PBEsol run on InGa5N6 in P31m, #157, +2% (10-10) biaxial strain, out-of-plane dimension fixed finished: calculated smallest direct gap = 1.062 eV
HSE06@PBE run on Zn6WTeN8 in Pm, #6 finished: calculated smallest direct gap = 2.702 eV